Compound; System; Method; Remark; Rh-Cl bond length in the transition state (breaking bond) [angstrom]; d(Cl–Zn) at the transition state for the incipient bond [angstrom]; Magnitude of the TS imaginary frequency with the slab atoms held fixed [cm^-1]; Bader charge on the adsorbate in the transition state (net) [e]
RhCl(CO)₂* + Zn* → Rh(CO)₂* + ZnCl* on Rh(111) predosed to 15.9 Zn per nm²; 1.01 nm² cell; rev-vdW-DF2; "the barrier may be too low, as DFT didn't follow the whole path; DFT didn't follow the whole path"; 2.67; 3.10; 24; -0.65